Computed values

## GeBi$_2$Se$_2$Te$_2$, V$_\text{Bi}$ (q = 0) center (next to 3 Se and 3 Te) in a sheet, calculated in a cell of 28 atoms
DFT-PBE results
remark: doubtful
work function: 5.31 eV

## LaLuRh₆B₄ (P6/mmm)
SevenNet-0 (machine-learned potential) results
elastic constant C44: 71.85 GPa
highest zone-centre vibration of the computed cell: 565.8 cm⁻¹
energy of mixing from LaRh3B2 and LuRh3B2 in the P6/mmm structure: 3.708 meV/atom
Poisson's ratio (Hill average): 0.352
longitudinal speed of sound in a polycrystal: 5.365 km/s
transverse speed of sound in a polycrystal: 2.564 km/s

## Ag$_2$ReTcO$_8$ (I$\bar{4}$), V$_\text{O}$ (q = 0) center (next to 1 Tc), 24-atom simulation cell, with respect to the elemental phases
DFT (r2SCAN) results
formation energy: 3.50 eV

## SnGe (F-43m), (110) surface, 6.5 Å film, hydrogen-capped
DFT-PBE results
calculated band gap: 0.88 eV

## (010)-oriented Hf$_2$TiCN$_2$ surface (Imm2), 11.3 Å thick film
DFT-PBE results
work function: 2.72 eV

## 1T-platinum(IV) selenide (P$\bar{3}$m1), 2D form, 3L
vdW-DF-C09 results
cleavage energy: 0.51 J/m2

## (10$\bar{1}$0)-oriented Hf$_3$CN$_2$ surface (P$\bar{3}$m1), 8.4 Å thick film
DFT-PBEsol results
density of states within about 0.2 eV of the Fermi level: 0.343 states/eV per atom

## (110)-oriented NaLiGaH$_2$ surface (I4mm), 6.4 Å thick film
PET-OMat-S (machine-learned potential) results
surface energy: 0.18 J/m2

## (11$\bar{2}$0)-oriented HfSiC$_2$ surface (R3m), 11.5 Å thick film
DFT-PBEsol results
calculated smallest direct gap: 0.668 eV

## PbGeSe2 (Pmn21)
r2SCAN+rVV10 results
formation energy: -0.40 eV/atom

## MgHgSi2O6 (R3)
DFT-PBEsol results
lattice constant a: 4.863 Å
lattice constant c: 14.48 Å
density: 6.332 g/cm³
mean distance to the nearest neighbour: 1.858 Å
mean distance from O to its 2 nearest neighbours: 1.813 Å

## GeSi$_2$O$_6$ (C2), V$_\text{Ge}$ (q = 0) center, calculated in a cell of 36 atoms
r2SCAN+D3(BJ) results
calculated widest gap near the Fermi level: 3.117 eV
calculated gap between filled and empty levels: 1.490 eV

## TaNbO$_5$ (Pmn2$_1$)
RPBE results
volume: 14.5 Å³/atom

## Ta2O5 (Cmmm), (010) surface, 19.7 Å film
PBE0@PBE results
ionization potential: 7.24 eV

## Cd2AsP3 (C2)
DFT-PBEsol results
electron effective mass: 0.28 m_e

## MgCdSi$_2$As$_4$ (I$\bar{4}$)
PET-MAD-S 1.6 (machine-learned potential) results
shear modulus (Hill average): 32.46 GPa
Young's modulus (Hill average): 82.84 GPa
highest zone-centre vibration of the computed cell: 384.1 cm⁻¹
energy of mixing from MgSiAs2 and CdSiAs2 in the I-42d structure: 1.345 meV/atom
Poisson's ratio (Hill average): 0.276
longitudinal speed of sound in a polycrystal: 4.932 km/s

## (110)-oriented Fe$_2$CoPd surface (P4/mmm), 7.8 Å thick film
WC results
remark: doubtful: it includes the strain energy of another functional's geometry
surface energy: 2.32 J/m2

## InGaAlAs$_3$ (Imm2)
DFT-PBEsol results
calculated smallest direct gap: 0.450 eV

## SnGeTe$_3$Se, 2D form
DFT (r2SCAN) results
density of states within about 0.4 eV of the Fermi level: 0.425 states/eV per atom
energy of mixing from SnGeSe4 and SnGeTe4 as such sheets: 24.10 meV/atom

## Ga2PAs (R3m), Sn substituting for As (site 2 of 2), 1 in 8
DFT-PBEsol results
lattice constant a: 3.929 Å
lattice constant c: 38.90 Å
mean distance from the doped site to its 4 nearest neighbours: 2.546 Å
change in volume per atom: 1.539 %

## (010)-oriented Y$_2$Sc$_3$N$_5$ surface (Immm), 7.0 Å thick film
DFT-PBE results
ionization potential: 3.33 eV

## Fe4SeS3, sheet
DFT (LDA) results
remark: doubtful: the cell and its end members may not have kept one structure
energy of mixing from FeS and FeSe as such sheets: -4.851 meV/atom

## Ta$_2$NbV$_3$N$_6$ (P$\bar{6}$)
DFT (r2SCAN) results
remark: doubtful: it includes the strain energy of another functional's geometry
formation energy: -1.30 eV/atom

## PtSSe (P$\bar{3}$m1), 2D form, 1 monolayer
PBE+D3(BJ) results
formation energy: -0.26 eV/atom